- planar-constrained hexagonal h-AlN with 8.33% of the cations replaced by Sr and 8.33% by Hf, zero stress, one Al40Sr4Hf4N48 special quasirandom structure (SQS): r2SCAN+rVV10 effective coordination of Al atoms 4.2, average length of bonds to Al 1.952 Å, effective coordination of Sr atoms 4.9, average length of bonds to Sr 2.346 Å, effective coordination of Hf atoms 4.8, average length of bonds to Hf 2.100 Å
- [Co(C2H6NO)(H2O)4]2+ in water, octahedral, singlet, ligand bound by 1 alcohol O and 1 amine N; ligand, in any protonation state: ethanolamine: B3LYP-D4/C-PCM with 12 explicit outer waters average of the Co–O(alcohol) bond lengths 1.881 Å, ⟨r(Co–N_amine)⟩ 1.927 Å, mean Co–O(water) bond distance 1.944 Å, number of hydrogen bonds donated to outer-sphere water molecules 8, number of H-bonds accepted from outer-shell waters 3
- β-Si3N4(0001) (NH2: 6.0/nm², NH: 6.0/nm²), reaction N-H* + SiBr4 → N-SiBr3* + HBr (first ligand exchange), in-plane supercell area of 1.50 nm²: transition-state theory on HSE06-D3(BJ)//r2SCAN+rVV10 (remark: r2SCAN+rVV10 missed its lab check on barriers) lg(r/s⁻¹) per vacant site for reaction from the gas phase at 100 °C and 1 Torr 2.9, lg(r/s⁻¹) per vacant site for reaction from the gas phase at 200 °C and 1 Torr 2.3, lg(r/s⁻¹) per vacant site for reaction from the gas phase at 300 °C and 1 Torr 1.9, lg(r/s⁻¹) per vacant site for reaction from the gas phase at 400 °C and 1 Torr 1.7, log10 of the rate constant (s⁻¹) for reaction from the adsorbed state at 100 °C 7.8, log10 of the rate constant (s⁻¹) for reaction from the adsorbed state at 200 °C 8.7
- gaseous TiF3(NCMe), name: (acetonitrile)trifluorotitanium: ωB97M-V//ωB97X-D3(BJ) (remark: not checked against measurements) EA_ad (rearranged anion structure) 1.82 eV
- N2H4 adsorbed on fluorinated β-Ga2O3(010), with 2.9 terminal F and 8.7 bridging F per nm², coverage 0.73 per nm², intact: RPBE-D3//r2SCAN+rVV10 (remark: not checked against measurements; the surface is metastable, as it has a lower form; a bond of the surface opens) adsorption energy E_ads (negative = exothermic) -1.93 eV
- CH2 on Al-terminated Al3Ti(110) with 12.1 C atoms per nm² preadsorbed, in-plane cell area 1.4 nm²: r2SCAN+rVV10//rev-vdW-DF2 (remark: the same calculation in rev-vdW-DF2 missed its lab check on clean surfaces; the surface itself rearranges; the layer rearranges into a lower form than its reference; an adsorbed state may be short-lived; the search may have missed a lower arrangement of the layer; may include a further rebuilding of the surface) formation energy w.r.t. CH4(g) + H2(g) -0.65 eV, shift in adsorption energy vs. the clean surface (positive if weaker) -1.54 eV
- titanium silicon carbide (Ti3SiC2) (P6_3/mmc, No. 194), Sn hopping between interstitial positions: optB86b-vdW on r2SCAN geometries (remark: not checked against measurements) Em in the (001) plane 1.38 eV, solution energy at the highest saddle point, relative to bulk Sn 3.08 eV
- O vacancy near the interface of SiO2 on Si-strained Si0.75Ge0.25(110), 2.6 Å deep in the a-SiO2 layer measured from interface 2, bonded to 2 Si: HSE06 hybrid DFT (remark: one site in one model; one charge is only metastable; its rebonding leaves an atom further out short of a bond; this method missed its lab check; includes rebonding) mass-weighted distortion ΔQ (+2/0) 16.4 amu^½ Å
- hydroxylated (-111) surface of monoclinic ZrO2 with 4.5 bridging OH groups per nm², surface Zr atom (bonded to 6 O, and to N of the adsorbate; 1.5 Å below the adsorbate-free surface's top heavy atom) beside intact adsorbed NEt3, θ = 0.75 nm⁻²: HSE06 ΔSCF on r2SCAN+rVV10 geometries (remark: its lab check passed, but had no case like this; its calibration, in a metal, may not carry over; less sure for a transition metal in a compound) Zr 3d5/2 core-level binding energy (CLBE, from the surface's pre-adsorption vacuum level, aligned to one measured peak) 185.97 eV
- O_i near the a-Al2O3/a-In3GaZn2O8 interface, depth 5.0 Å in amorphous Al2O3 measured from interface 2, bonds to 2 Al and 1 O in the 0 charge state and to 3 Al in the -2 state, Fermi energy at the VBM of a-In3GaZn2O8, referenced to molecular O2: HISS (remark: one site in one model; not checked against measurements) formation energy of the defect with charge q = 0 0.88 eV
- O dangling bond (backed by two Hf) with Cl in place of the O near the interface of amorphous HfO2 on monolayer MoS2, at a depth of 1.4 Å in amorphous HfO2 from interface 2: HSE06+D3(BJ) (remark: one site in one model) net spin magnetic moment in charge state 0 0.00 μ_B, shortest bond distance from the Cl atom, to a neighbouring Hf, charge state 0 2.445 Å, atomic charge of Cl in the intrinsic atomic orbital basis, charge state 0 -0.34 e
- 4H-SiC(0001), with one OH on each top Si atom, recoil ejection of Si(OH) from the surface, outward momentum normal to the surface imparted to the entire Si(OH) moiety, attached via 3 Si–C bonds with its Si lying 2.06 Å beneath the topmost atom, 0.98 nm² simulation cell, 0 K: r2SCAN meta-GGA (remark: Bader's method divides the host's own bonds unreliably) net atomic charge from Bader analysis of the Si atom about to be kicked 2.86 e, pre-recoil average Bader net charge of the carbon atoms bonded to it -2.74 e
- Ru diffusion along the Σ3 (112)[1-10] symmetric tilt grain boundary in fcc Cu: RPBE (remark: the same calculation in r2SCAN missed its lab check; may depend on the cell's width) activation energy in the easiest direction minus the bulk value -0.93 eV, Ea,gb(min) − Ea,bulk + ΔE_seg -0.97 eV
- F-43m phase of InAs with Ca-for-In substitution at 6.25% of the In positions (doping level 1.1×10²¹ cm⁻³), periodically arranged neutral impurities, cell dimensions from r2SCAN+rVV10 for the undoped crystal, no spin-orbit interaction: TASK on r2SCAN geometries (remark: the same calculation in HSE06 missed its lab check) calculated energy gap change due to doping, between the band edges of host character 0.270 eV
- OH-terminated α-cristobalite SiO2(101) with 4.9 OH nm⁻² as single silanols, reaction Zn-O-H* + Ti(OMe)4 → Zn-O-Ti(OMe)3* + MeOH (next cycle's ligand exchange; following O-H* + ZnMe2 → O-ZnMe* + CH4 and then O-ZnMe* + H2O → O-Zn(OH)* + CH4; the grafted Zn is bonded to one O and one OH of the surface), in-plane supercell area of 1.63 nm²: HSE06-D3(BJ)//r2SCAN+rVV10 (remark: not checked against measurements) E_ads before reaction (negative = bound) -1.70 eV, reaction energy from separated reactants to separated products -0.64 eV, E(adsorbed products before desorption) − E(separated reactants) -1.41 eV, energy change on desorption of the product molecule (adsorbed → gas) 0.77 eV
- lattice diffusion of O in Ir: RPBE+D4 (remark: the same calculation in r2SCAN missed its lab check) substitutional oxygen energy relative to the most stable oxygen state there 0.00 eV, ΔE(O_i) relative to the most stable O state there 0.07 eV